At the transition-state theory on HSE06-D3(BJ)//r2SCAN+rVV10 level, the etch step (*N)SiF3 + HF(g) → *NH + SiF4(g) (HF breaking the last Si-N back bond; once the site has reacted with 2 HF) on β-Si3N4(0001) with OH and NH coverages of 6.0 and 6.0 nm⁻² (1.50 nm² cell) (remark: r2SCAN+rVV10 missed its lab check on barriers; a higher saddle may lie on the way; the reference surface relaxed to a lower form; the surface is metastable, as it has a lower form) shows a log10 of the reaction rate per free site in s⁻¹ from the gas phase at 1 Torr and 25 °C of -6.6, a log10 of the reaction rate per free site in s⁻¹ from the gas phase at 1 Torr and 250 °C of -3.0, a log10 of the reaction rate per free site in s⁻¹ from the gas phase at 1 Torr and 600 °C of -1.1, a log10 of the rate constant in s⁻¹ for reaction from the adsorbed state at 25 °C of -6.1, a log10 of the rate constant in s⁻¹ for reaction from the adsorbed state at 250 °C of 1.6 and a log10 of the rate constant in s⁻¹ for reaction from the adsorbed state at 600 °C of 5.7.